Computed values

Crystal & Symmetry & System & Theory & Remark & Result & experimental value \\
\hline
tetragonal V2ZnO4 & - & Cd atom occupying a vanadium lattice site, 1 in 8 & PBEsol & not the ground state & density of states within about 0.4 eV of the Fermi level 0.572 states/eV per atom; spin polarisation near the Fermi level 81.28 %; net spin moment of the cell 12.98 μB; largest spin moment on one atom 1.549 μB & - \\
geikielite (magnesium metatitanate) & R-3 & Ta atom occupying a Mg lattice site, 1 in 14 & r²SCAN0 & - & theoretical widest gap near the Fermi level 3.623 eV; theoretical gap between filled and empty levels 2.385 eV; net spin moment of the cell 3 μB; largest spin moment on one atom 0.682 μB & undoped MgTiO3 (geikielite, R-3): band gap 3.7 eV \\
AlGa6Y & P4/mmm & neutral C interstitial, 64-atom cell, from the pure elements & LDA & doubtful: it includes the strain energy of another functional's geometry & formation energy 1.73 eV & - \\
Sn5Ge3Te4 & Cm & - & MACE-MPA-0 (machine-learned potential) & doubtful: it includes the strain energy of another functional's geometry & energy of mixing from Sn2Te and Ge2Te in the Cmcm structure 43.16 meV/atom & - \\
Pd4Sr2P3(100) slab & I-4m2 & 6.3 Å film & HISS & - & work function 4.01 eV & - \\
Cu3Si & C2/m & Zn substituting for Si, 1 in 8 & PBEsol & - & density of states within about 0.4 eV of the Fermi level 0.295 states/eV per atom & - \\
Cu2CoZr & Fmmm & - & SevenNet-l3i5 (machine-learned potential) & - & volume 13.8 Å³/atom & - \\
BiPd4Pt(010) slab & C2/m & 8.5 Å film & r²SCAN+SOC & doubtful: it includes the strain energy of another functional's geometry & surface energy 1.49 J/m2 & - \\
BaMnZnSe3 & Cmcm & Sb substituting for Se (6-fold site), 1 in 18 & r²SCAN50 & not the ground state & net spin moment of the cell 29 μB; largest spin moment on one atom 4.649 μB & - \\
V3Mn & Fm-3m & (110) surface, 4.1 Å film & r2SCAN & - & density of states within about 0.2 eV of the Fermi level 1.209 states/eV per atom & - \\
TaHfSSe3 & P3m1 & neutral Ta-on-Hf antisite defect, 24-atom cell & r²SCAN+D3(BJ) & - & mean outward shift of the defect site's first shell of neighbours -0.040 Å; largest shift of a host atom 0.044 Å & - \\
SrRuNiO6 & P312 & (11-20) surface, 7.5 Å film & HSE06 & doubtful & largest spin moment on one atom 1.974 μB & - \\